## Na2GeTeO6 (P21/c)
DFT-r2SCAN results
E_form: -1.57 eV/atom